Calculated properties

gas-phase electron-impact dissociative ionization of W(CO)5·THF to neutral W(CO)5 + THF⁺, with 2 electrons outgoing (thf: tetrahydrofuran) was studied in PBE0-D3(BJ)//ωB97X-D3(BJ) (remark: not checked against measurements), where its thermochemical threshold at 0 K equals 10.31 eV.